Simulation summary

## In3AlGa2N6 (space group P31m), (10-10) surface, 15.2 Å film
PET-OMat-S+D3(BJ) (machine-learned potential) results
surface energy σ: 1.47 J m⁻²

## WIrO$_{4}$ (001) (space group P2$_{1}$/c), 10.4 Å thick film
DFT (LDA) results
remark: doubtful: it includes the strain energy of another functional's geometry
surface energy σ: 1.39 J m⁻²

## CsCl-type CoAl (110), 6.0 Å thick film
DFT-r2SCAN results
remark: doubtful: it includes the strain energy of another functional's geometry
surface energy σ: 2.50 J m⁻²

## Cu3Sn (space group P63/mmc), (0001) surface, 8.6 Å film
DFT-PBEsol results
remark: doubtful: it includes the strain energy of another functional's geometry
surface energy σ: 1.18 J m⁻²